Calculated properties

formula; space group; lab value; method; remark; heat of formation [eV atom⁻¹]
NaCrRhO4; Imma; -; PBE+U; -; -1.8
BaSrTiZrO6; Pmmm; -; r²SCAN; -; -3.5
hexagonal Sr3BAsO3; P63/mmc, #194; -; PBE; -; -2.4
tetragonal HfVN2; P4/mmm, #123; -; PBE; doubtful; -1.3
tetragonal Zr3Mn; P4/mmm, #123; -; PET-OMat-S (machine-learned potential); -; 0.0
rutile-type tungsten(IV) oxide; -; WO2 (P21/c): formation enthalpy = -2.039 eV/atom; PBE; -; -1.9
rhombohedral V2Ag4GaSi; R-3m, #166; -; PBEsol; doubtful: it includes the strain energy of another functional's geometry; 0.3
hexagonal niobium monophosphide; P-6m2, #187; -; WC; -; -1.1
orthorhombic ordered In0.5Al0.25Ga0.25Sb0.75As0.25; Amm2, #38; -; PBEsol; -; -0.1
ZrNb7N8; Pmmm; -; BLYP; doubtful: it includes the strain energy of another functional's geometry; -0.9
FeCoPtNi; Pmmm; -; SevenNet-l3i5 (machine-learned potential); -; -0.1
tetragonal CaSnBi2; P4/mmm, #123; -; LAK; doubtful: it includes the strain energy of another functional's geometry; -0.2